compound & space group & system & theory & result \\
\hline
Ta4VRe6Si & Amm2 & - & PBEsol & density of states within about 0.4 eV of the Fermi level 0.442 states/eV per atom; energy of mixing from V5Re6Si and Ta5Re6Si in the Cmmm structure 25.94 meV/atom \\
LiMgLa₂Rh₂Si₄ & No. 21 & - & r2SCAN+SOC & density of states within about 0.4 eV of the Fermi level 0.572 states/eV per atom; energy of mixing from MgLaRhSi2 and LiLaRhSi2 in the I-4m2 structure 12.22 meV/atom \\
(110)-oriented intermetallic MgScHfFe surface & No. 99 & 4.3 Å film & r2SCAN+rVV10 & work function 3.71 eV \\
indium aluminum arsenide In₂AlAs₃ & No. 20 & - & HSE06 & calculated widest gap near the Fermi level 1.159 eV; calculated gap between filled and empty levels 1.159 eV \\
intermetallic Fe₃Pt & No. 223 & neutral V_{Pt} center, 32-atom cell, Fe-rich & SevenNet-l3i5 (machine-learned potential) & formation energy 3.60 eV \\
cesium potassium rubidium telluride Cs₂KRbTe₆ & No. 8 & - & PET-OMAD-S (machine-learned potential) & volume 40.3 Å³/atom \\
Sc₆GeTe₅ & No. 12 & - & PBEsol & volume 23.8 Å³/atom \\
barium thallium antimonide BaTlSb & No. 186 & - & r2SCAN & formation energy -0.84 eV/atom \\